* In3Au2Ba2 [C2/m, No. 12]: r2SCAN elastic stiffness C46 -0.3 GPa
* CuTbS2 [P21/c, No. 14]: r2SCAN m*_DOS (electrons) 0.49 m_e, effective density of states at the conduction band edge at 300 K 8.7e+18 per cm³, splitting between the lowest and second-lowest conduction bands 0.93 eV, mh* 0.76 m_e, mh* (DOS) 1.0 m_e, effective density of states for holes at T = 300 K 2.5e+19 per cm³
* Bi2Y4AsS [P2/m, No. 10]: r2SCAN+rVV10 real relative permittivity (n² − k²) at 633 nm 7.6, imaginary part of the dielectric function at 633 nm 8.4
* Ir3Y3Si [C2/m, No. 12]: r2SCAN interband imaginary permittivity ε″ at 0.5 eV 55, interband imaginary permittivity ε″ at 0.75 eV 38, interband imaginary permittivity ε″ at 1 eV 32, interband imaginary permittivity ε″ at 1.25 eV 31, interband imaginary permittivity ε″ at 1.5 eV 28, interband imaginary permittivity ε″ at 2 eV 23
* MnAgTlBr6 [P312, No. 149]: r2SCAN+U+rVV10 volume 28.0 Å^3/atom
* Pd14MnNb [P4/mmm, No. 123]: r2SCAN net spin moment 0.32 μB/atom
* In3ZrSe6 [P21/m]: r2SCAN+rVV10 plasma energy 1.04 eV, rms electron group velocity at EF 1.92 ×10⁵ m/s, figure of merit ρ0λ 127 ×10⁻¹⁶ Ω m², smallest principal plasma frequency 0.27 eV, ωp,max 1.75 eV, resistivity scaling figure of merit ρλ for the best axis 50.3 ×10⁻¹⁶ Ω m²
* antiperovskite AlPr3C: r2SCAN 450 nm reflectance 51 %, 550 nm reflectance 54 %, 633 nm reflectance 50 %, 650 nm reflectance 49 %
* PtFe8 [I4/mmm, No. 139]: r2SCAN elastic shear modulus 71.8 GPa, Young's modulus of elasticity 191 GPa, Poisson's ratio (μ) 0.33, crystal density 9.67 g/cm³, bulk modulus of elasticity 191 GPa, universal anisotropic index 1.6
* Hf5P6 [C2/m, No. 12]: r2SCAN unscreened Drude plasma frequency ħω_p 4.55 eV, smallest principal Drude plasma energy ħω_p 4.27 eV, lowest-energy plasmon 19.34 eV, αs (opaque sample) 53 %, visible light transmittance of a 10 nm film 40 %, hyperbolic spectral bandwidth Δ(ħω) 0.00 eV
* ZrLaBa2O6 [C2/m, No. 12]: r2SCAN slope of ln(magnetic moment) vs. ln(volume) 0.48, bulk modulus of elasticity 103 GPa
* NiVP2 [Pnma, No. 62]: r2SCAN absorptive part ε2 of the interband dielectric function averaged from 800 to 2500 nm 31